Computed values

With DFT-HSE06, we obtain for Ga1 Ni1 Pt1 Rh1 [F-43m] (under biaxial strain of +2.25% in the (110) plane) an electronic density of states near the Fermi level (within about 0.2 eV) of 0.330 states/eV per atom, a spin polarization near EF of -60.74 % and a largest on-site spin moment of 0.984 μB.
Calculations on Ag7Cu [Fm-3m] with N12-SX yield an electronic density of states near the Fermi level (within about 0.2 eV) of 0.262 states/eV per atom.
With r2SCAN+D3(BJ), we obtain for Nb1 S1 Se5 Sn2 [P3m1] an electronic density of states near the Fermi level (within about 0.2 eV) of 0.275 states/eV per atom.
Calculations on Co1 Mo5 Ti2 [Pmmm] (uniaxial strain ∥ [100]: +2%) with DFT-r2SCAN yield an electronic density of states near the Fermi level (within about 0.2 eV) of 0.704 states/eV per atom, a spin polarization near EF of 16.44 %, a largest on-site spin moment of 1.542 μB, an elastic strain energy of 4.884 meV per atom and a longitudinal stress in uniaxial tension (+) or compression (−) of 5.226 GPa.
Calculations on O2 Sc6 Ti1 Zr1 [Cm] (lattice parameters set to Sc6HfZrO2 values) with DFT-r2SCAN yield an electronic density of states near the Fermi level (within about 0.2 eV) of 1.123 states/eV per atom, a polycrystalline shear modulus in the Voigt-Reuss-Hill approximation of 46.50 GPa, a Hill-averaged Young's modulus of 117.4 GPa, a νH of 0.262, a longitudinal acoustic velocity (polycrystalline average) of 6.123 km s⁻¹ and a polycrystalline shear wave velocity of 3.478 km s⁻¹.
With DFT-PBEsol, we obtain for Co1 Ga5 U1 [P4/mmm] (biaxially strained by +1.5% in the (001) plane, cell otherwise fixed) an electronic density of states near the Fermi level (within about 0.2 eV) of 0.656 states/eV per atom, an elastic strain energy of 6.261 meV per atom and an average of the two in-plane principal stresses (tension taken as positive) of 3.906 GPa.
With DFT-PBEsol, we obtain for CsFeSb [P4/nmm] (at 2 GPa) an electronic density of states near the Fermi level (within about 0.2 eV) of 1.039 states/eV per atom and a largest on-site spin moment of 2.036 μB.
With SOGGA, we obtain for Al2 Hf5 N3 [R-3m] an electronic density of states near the Fermi level (within about 0.2 eV) of 0.332 states/eV per atom.
Calculations on Au4 In1 Sb3 [Cmmm] (under biaxial strain of -1.5% in the (010) plane) with BEEF-vdW yield an electronic density of states near the Fermi level (within about 0.2 eV) of 0.505 states/eV per atom, an elastic strain energy of 4.425 meV per atom and an average of the two in-plane principal stresses (tension taken as positive) of -2.148 GPa.
Calculations on O2 Y2 Zr1 [I4/mmm] (lattice parameters set to La2ZrO2 values) with DFT-HSE06 yield an electronic density of states near the Fermi level (within about 0.2 eV) of 0.686 states/eV per atom.
Calculations on Au3 Sb1 Sr4 [I4/mmm] with r2SCAN+SOC yield an electronic density of states near the Fermi level (within about 0.2 eV) of 0.473 states/eV per atom.
Calculations on Zr2GeC MAX phase [P63/mmc] (+2.25% biaxial strain in the (0001) plane) with mTASK yield an electronic density of states near the Fermi level (within about 0.2 eV) of 0.368 states/eV per atom.